Simulation summary

Within DFT-PBEsol, the (11-20) surface of Na2Nb2Se3S [P3m1] (7.0 Å film) is found to have a surface formation energy of 1.20 J/m².
Zr2AuC(100) [Cmcm, #63] (thickness t = 8.1 Å) was studied in DFT-HSE06 (remark: doubtful: it includes the strain energy of another functional's geometry), where its surface formation energy equals 2.28 J/m².
Within DFT-HSE06, TaNi4Ga(100) [C2/m, #12] (thickness t = 8.5 Å) (remark: doubtful: the k-mesh, or the interpolation on it, may be too coarse) is found to have a WF of 4.69 eV.
YPtGa4 [P2_1/m, #11] was studied in DFT-r2SCAN, where its unit-cell parameter a equals 4.238 Å, its b equals 6.697 Å and its c-axis length equals 7.956 Å.
Within DFT-PBEsol, Ti4AlC2S(11-20) [P-6m2, #187] (thickness t = 4.7 Å) is found to have an average DOS within approximately ±0.2 eV of the Fermi level of 0.718 states/eV per atom.
Zr2ZnN(11-20) [R-3m, #166] (thickness t = 8.1 Å) was studied in DFT-PBEsol, where its average DOS within approximately ±0.2 eV of the Fermi level equals 0.663 states/eV per atom.
Substitutional N on the P site (N_P) in Sc2PAs [R-3m, #166] (1 in every 13 substituted) was studied in DFT-HSE06, where its average DOS within approximately ±0.4 eV of the Fermi level equals 0.094 states/eV per atom.
HfCuSiAs(100) [P4/nmm, #129] (thickness t = 3.6 Å) was studied in DFT-r2SCAN, where its WF equals 4.78 eV.